Simulation summary

DFT (PBEsol) predicts that the band of the O-H stretch of weakly hydrogen-bonded OH bonded to Si (the higher in wavenumber of 2 such; 3 modes per cell) at the reacting site before the step O-H* + Hf(OiPr)4 → O-Hf(OiPr)3* + iPrOH on α-cristobalite SiO2(101) surface with 4.9 single silanol groups per nm² (supercell cross-section 1.6 nm²) (remark: such values missed their lab check in r2SCAN+rVV10) has a harmonic wavenumber (intensity-weighted mean) of 3588 cm-1.